First-principles data

protolysis of C4H5O5⁻ in water (C4H5O5⁻ ⇌ C4H4O5²⁻ + H⁺), ligand, in any protonation state: L-malate; DLPNO-CCSD(T)/CBS//B3LYP-D4 plus ωB97M-V/SMD solvation with no outer waters and a literature proton hydration energy (remark: the same calculation in ωB97M-V/SMD missed its lab check; the method's mean absolute error on like measurements is 3.2 log units); pKa (25 °C): 9.0
polar Pca2_1 Hf0.5Zr0.5O2(001) slab between the Ti faces of two TiN(111) electrodes shorted together, 8 cation planes thick, ordered alloy, rock-salt TiN strained to fit the film, abrupt single-domain model, polarization counted from cubic fluorite, polarized from bottom to top, with one added O atom between cation planes 2 and 3 from the bottom, one per 79 Å², neutral cell, planes counted from the interface that the polarization points away from; r2SCAN+rVV10 (remark: not checked against measurements; the film became distorted at an interface); defect-induced band-edge shift in cation plane 7 (referenced to E_F): 0.11 eV; defect-induced band-edge shift in cation plane 8 (referenced to E_F): 0.02 eV
OH-terminated α-cristobalite SiO2(101) with 4.9 OH nm⁻² as single silanols, reaction O-AlMe2* + H2O2 → O-AlMe(OOH)* + CH4 (co-reactant's ligand exchange; following O-H* + AlMe3 → O-AlMe2* + CH4; the grafted Al is bonded to one O and one OH of the surface), 1.63 nm² cell; transition-state theory on HSE06-D3(BJ)//r2SCAN+rVV10 with a CCSD(T) cluster correction (remark: r2SCAN+rVV10 missed its lab check on barriers); log10 k for the surface reaction of the adsorbed reactant (k in s⁻¹, 300 °C): 4.4; log10 k for the surface reaction of the adsorbed reactant (k in s⁻¹, 400 °C): 5.6
bare Ag(111) surface, ordered monolayer of the carboxylic acid C12H25NO2 (R-COOH → RCOO* + ½ H2, R = 11-aminoundecyl); BEEF-vdW on rev-vdW-DF2 geometries (remark: not checked against measurements; a small difference, which magnifies errors); reaction energy per additional molecule as coverage goes from 3.97 to 4.63 nm⁻² (negative if favourable): -1.2 eV; reaction energy per additional molecule as coverage goes from 4.63 to 5.56 nm⁻² (negative if favourable): 0.1 eV
bare TiN(100), Si atom (bonded to 4 O, and to N of the surface) of intact adsorbed Si(OEt)4, coverage 0.86 per nm²; RPBE ΔSCF on r2SCAN+rVV10 geometries (remark: its lab check passed, but had no case like this; the hole is probably overscreened in this small cell); Si 2p3/2 binding energy (referenced to the Fermi level, calibrated to one measured line): 102.91 eV
ordered Hf0.5Zr0.5O2 (Pc, monoclinic), interstitial N, net spin 0 μB at charge -1 and 1 μB at charge -2; r2SCAN (remark: one charge is never the lowest (negative U); from an extrapolated curve; such values missed their lab check); reorganisation energy λ for q = -2, starting at the q = -1 equilibrium geometry: 2.93 eV; HR factor, q = -2, starting at the q = -1 geometry: 66
tetragonal SrTiO3 (I4/mcm, tetragonal), substitutional Tc impurity at the Ti site, charge +1, spin 1, about C1 symmetry, nucleus: O with 1 Tc at 1.89 Å, 1 Ti at 2.09 Å and 2 Sr at 2.70 to 2.72 Å, 1.89 Å from the atom with the most spin, mean of 2 alike; DD-PBE0 on HSE06 geometries (remark: some of the distortion may be the host's own); ¹⁷O isotropic hyperfine coupling constant: -1.05 MHz; ¹⁷O dipolar hyperfine coupling T (A∥ = a_iso + 2T): -7.75 MHz; ¹⁷O quadrupole coupling constant: 2.46 MHz; spin density integrated over the atom's Voronoi cell: 0.074 electrons
amorphous In-Ga oxide (In:Ga = 1:1), O atom (of those within 4 Å) whose 1s level changes most at an O vacancy holding one H (charge -1; with two electrons trapped on metals); HSE06 ΔSCF on r2SCAN geometries (remark: not checked against measurements; a learned potential made the glass; some sites may ionize in a larger cell; some sites aren't minima in HSE06; some sites include a lasting rearrangement of the glass; most sites are probably less stable than at charge +1); O 1s ΔBE spread (1σ over 33 sites): 0.60 eV
amorphous In-Ga-Zn oxide (In:Ga:Zn = 3:1:1), O atom (bonded to 1 In, 1 Ga and 1 Zn; 3.92 Å from the defect) at an O vacancy holding one H (charge -1; as H on metal; the missing O was bonded to 2 In and 2 Zn; nearest metals Zn at 1.7 Å, Zn at 1.9 Å, In at 2.4 Å, Zn at 2.5 Å and Ga at 3.2 Å); r2SCAN (remark: such values missed their lab check; a learned potential made the glass; it may ionize in a larger cell; metals trap two of the electrons, and in HSE06 such forms are almost never as stable as charge +1; includes a lasting rearrangement of the glass); electric quadrupole coupling constant C_Q of the O-17 nucleus: -3.69 MHz; electric field gradient asymmetry parameter: 0.61
SiH3 adsorbed on Rh(111) precovered with 1.3 hfac per nm², 1.57 nm² cell, hfac: hexafluoroacetylacetonate; rev-vdW-DF2 (remark: this method missed its lab check on clean surfaces); formation energy relative to SiH4(g) and H2(g): -2.40 eV
unterminated 4H-SiC(11-20) surface, surface C atom (bonded to H and 3 Si; level with the adsorbate-free surface's top heavy atom) beside reacted H2S (split into SH (on Si) and H (on C)), coverage 0.93 per nm²; r2SCAN ΔSCF on r2SCAN+rVV10 geometries (remark: its lab check passed, but had no case like this; other products may be lower); C 1s BE (vs. E_vac of the adsorbate-free surface, one-point calibration to experiment): 288.55 eV; ΔBE(C 1s) vs. the substrate peak: 0.74 eV; C 1s CLS in the initial-state approximation, relative to the substrate peak: 0.38 eV; final-state (screening) contribution to the C 1s binding energy shift from the substrate line: 0.36 eV
amorphous gallium zinc oxide with an atomic Ga:Zn ratio of 1:5, O atom (bonded to 1 Ga and 3 Zn; 2.70 Å from the defect) at interstitial H (charge -1; as a hydroxyl; nearest metals Zn at 2.4 Å, Zn at 2.5 Å, Zn at 2.5 Å, Zn at 2.6 Å and Ga at 2.8 Å); HSE06 on r2SCAN geometries (remark: such values missed their lab check; a learned potential made the glass; metals trap two of the electrons, and in HSE06 such forms are almost never as stable as charge +1; includes a lasting rearrangement of the glass); electric quadrupole coupling constant C_Q of the O-17 nucleus: 3.28 MHz
diamond cubic Si, defect pair of interstitial Ni and a Zn substitutional, charge -1, spin 1/2, about Cs symmetry, nucleus: Ni with 5 Si at 2.30 to 2.34 Å and 1 Zn at 2.38 Å, part of the defect and with the most spin; PBEsol on HSE06 geometries (remark: transition-metal guests' couplings missed their lab check; much of the isotropic part may be the PAW potential's error; the orbital term is left out, and may be large); Fermi contact term for ⁶¹Ni: 21.7 MHz
Hf (P63/mmc), Mn migration by the vacancy mechanism, on Hf's site, paired with a vacancy of Hf; r2SCAN (remark: this method missed its lab check on differences between solutes); activation energy of diffusion with equilibrium vacancies: 3.53 eV; diffusion activation energy at constant vacancy concentration: 1.01 eV
MgAl2O4 (Fd-3m, cubic), spinel structure, in tension along [110], other stresses relaxed; r2SCAN; [001] lateral strain at a longitudinal tensile strain of 15%: -11.6 %
zinc blende GaAs (F-43m, cubic), defect pair of a Ga antisite on the As site and a Ga antisite on the As site, charge 0, spin 1, about Cs symmetry, nucleus: As with 4 Ga at 2.45 to 2.47 Å, 3.98 Å from the atom with the most spin; HSE06 (remark: the ground state is unsure; the isotropic part lacks core polarization; in a test radical the isotropic part was over 25% off the all-electron value); smallest-magnitude principal value of the ⁷⁵As hyperfine tensor: 2.81 MHz; ⁷⁵As principal hyperfine coupling constant of intermediate magnitude: 3.80 MHz; ⁷⁵As A-tensor principal value A_3 (ordered by increasing magnitude): 31.4 MHz
clean Ru(0001) surface, band of the antisymmetric deformation of CH3 bonded to N (2 modes per cell) at the reacting site after the step NMe2* → NMe* + CH3* (earlier: NMe2 is adsorbed alone), 1.0 nm² cell; PBEsol (remark: not checked against measurements; the product may have lower forms); out-of-plane IR intensity per cell: 0.0 km/mol
SiH3SiH2SiH2 adsorbed on the Si-terminated (110) face of Mo3Si after preadsorption of 3.0 CO species per nm², 1.35 nm² cell; rev-vdW-DF2 (remark: this method missed its lab check on clean surfaces; an adsorbate has partly split); adsorption energy difference from the bare surface (positive if weaker): 0.07 eV
pristine β-Si3N4(0001), N atom (bonded to 2 C and Hf, and to Si of the surface; one of 2 alike) of intact adsorbed HfCp(NMe2)3, coverage 0.67 per nm²; r2SCAN ΔSCF on r2SCAN+rVV10 geometries (remark: not checked against measurements; the surface is metastable, as it has a lower form; partly dissociated, with a bond stretched by over 18%; at best metastable, as a reacted form is lower); core-level N 1s binding-energy shift relative to N bonded to 2 C and Hf in gaseous HfCp(NMe2)3, a mean over 3 such atoms: 1.89 eV; initial-state N 1s binding energy shift vs. N bonded to 2 C and Hf in gas-phase HfCp(NMe2)3, mean of 3 such atoms: 2.84 eV; relaxation contribution to the N 1s BE shift relative to N bonded to 2 C and Hf in the free HfCp(NMe2)3 molecule, a mean over 3 such atoms: -0.95 eV
hexagonal La2O3 (P-3m1, trigonal), defect pair of a La vacancy and a substitutional Al impurity at the La site, charge -3, C1 but nearly Cs symmetry, local vibrational mode: the 3rd highest of 4; RPBE at r2SCAN's lattice (remark: its lab check passed, but had no case like this); harmonic vibrational frequency: 617 1/cm
clean Ta(110) surface, surface Ta atom (bonded to 10 Ta, and to Cl and Al of the adsorbate; level with the adsorbate-free surface's top heavy atom) beside reacted AlMe2Cl (split into C2H5Al (on Ta), H (on Ta) and Cl (on Ta)), coverage 0.81 per nm²; PBEsol ΔSCF on r2SCAN+rVV10 geometries (remark: its lab check passed, but had no case like this; other products may be lower); Ta 4f7/2 binding energy (referenced to the Fermi level, calibrated to one measured line): 21.98 eV; ΔBE(Ta 4f7/2) vs. the substrate peak: 0.41 eV
GeO2 in the amorphous state, reaction Ge-O + NH3 → Ge-NH2 + H-O of one molecule with one Ge-O bond, at one 1.76 Å bond picked as typical, with the attacked Ge bonded to O at 1.74, O at 1.75, O at 1.76 and O at 1.77 Å, and the leaving O to 2 Ge at an angle of 126° to the bond; r2SCAN+rVV10 (remark: a learned potential made the glass; other bonds change too); zero-point shift in the energy of the molecular precursor state at the bond (free gas and empty glass as reference): 0.13 eV
InGaZnO4 (P2/m, monoclinic), defect pair of a native O interstitial and a substitutional Sn impurity at the In site, with its cations ordered, on the In site with 6 O neighbours at a mean 2.19 Å, net spin 1 μB at charge 0 and 0 μB at charge -1; DD-r2SCAN (remark: one charge is never the lowest (negative U); it has rearranged away from the named sites; the pair isn't bound at some charges); offset ΔQ of the potential energy curve minima for charge states 0 and -1: 7.66 amu^½ Å; peak atomic displacement for the 0/-1 charge-state pair: 1.08 Å
amino-functionalized (001) facet of monoclinic-phase HfO2, carrying 3.8 NH2 bridges and 3.8 OH bridges per nm², C atom (in C5HF6O2; bonded to 3 F and C; one of 2 alike) of reacted hexafluoroacetylacetone (enol) (split into C5HF6O2 (on Hf) and H (on O)), coverage 0.95 per nm²; r2SCAN+rVV10 (remark: the surface is metastable, as it has a lower form; other products may be lower); interatomic distance between bonded C and F atoms: 1.34 Å; bond distance R(C–C): 1.54 Å; z − z(top heavy atom of the adsorbate-free surface): 4.3 Å